Computed values

CuHg2AlSe4 (space group I-4) / r2SCAN+rVV10 / shear modulus G 20 GPa / modulus of elasticity 54 GPa
Ta4S (space group P4/nmm) / optB88-vdW / net magnetization 0.00 Bohr magnetons per atom
Cd2SiO4 (space group Fd-3m) / r2SCAN+rVV10, averaged at 300 K / ⟨mh*⟩ 1.63 m0
InAl3P4 (space group I-42m) / DFT-r2SCAN / density ρ 3.06 g/cm³ / decomposition energy (negative if stable) 4 meV atom⁻¹ / energy of cohesion 3.99 eV per atom
ZnMnTeO6 (space group P321) / r2SCAN+U / E_f -1.55 eV per atom
NaLi3S2 (space group P21/m) / DFT-r2SCAN / E_f -1.42 eV per atom
Mo2TeI2 (space group Cmcm) / optB86b-vdW / net magnetization 0.00 Bohr magnetons per atom
Li2MgC3 (space group P-4n2) / DFT-r2SCAN (remark: or more) / largest principal effective mass of holes 50 m0
BaPt2O4 (space group P-1) / DFT-r2SCAN / density ρ 9.72 g/cm³ / decomposition energy (negative if stable) -36 meV atom⁻¹ / energy of cohesion 4.96 eV per atom / D(EF) 0.30 per eV per atom
SrSi4O9 (space group Ama2) / DFT-HSE06 / calculated band gap 6.46 eV
NaCd2GaTe4 (space group Pmn21) / DFT-r2SCAN / E_f -0.63 eV per atom
PbO2 (space group Pbca) / DFT-r2SCAN / shear modulus G 40 GPa / modulus of elasticity 106 GPa